First-principles data

According to r2SCAN+rVV10, the reaction SiHCl3(g) → SiHCl2* + Cl* (dissociative adsorption; SiHCl2 goes to the Ge atom and Cl to the Si atom) at the two atoms of one dimer (bare Si and bare Ge) on otherwise H-terminated Si0.5Ge0.5(001)-(2×1), coherently strained to Si (−2.0% strain) (in-plane supercell area 2.36 nm²) (remark: one random arrangement of the alloy) has a d(Si–Ge) at the TS (bond formed) of 2.97 Å, a d(Cl–Si) at the TS (bond formed) of 2.37 Å, a d(Si–Cl) at the TS (bond cleaved) of 2.19 Å and a lower bound on the imaginary frequency of the transition state of 86 cm^-1.